Calculated properties

* TiVW (space group P-1, #2): DFT-r2SCAN V–V nearest-neighbor distance 2.51 Å, minimum V–W interatomic distance 2.61 Å, Ti–Ti nearest-neighbor distance 2.72 Å
* F7KVZr (space group Pnna, #52): r²SCAN+U K 3p PDOS per atom integrated over occupied states 6.0, barycentre of the filled part of the K 3p band referenced to the valence band edge Ev -13.73 eV, Zr 4d PDOS per atom integrated over occupied states 1.5, barycentre of the filled part of the Zr 4d band referenced to the valence band edge Ev -7.32 eV, V 3d PDOS per atom integrated over occupied states 3.4, barycentre of the filled part of the V 3d band referenced to the valence band edge Ev -0.64 eV
* Br6MnPbSr (space group P-31c, #163): r²SCAN+U+rVV10 E(VB) − E(VB−1) in the spin channel of the valence-band maximum 0.20 eV
* Au3Ge4La2Sc (space group P-4m2, #115): DFT-r2SCAN main component Vzz of the EFG tensor at La 5.06 ×10²¹ V/m², EFG asymmetry parameter η at the La site 0.75, La quadrupolar coupling magnitude 25.2 MHz, highest nuclear quadrupole resonance frequency of lanthanum 5.08 MHz, main component Vzz of the EFG tensor at Sc -0.99 ×10²¹ V/m², EFG asymmetry parameter η at the Sc site 0.00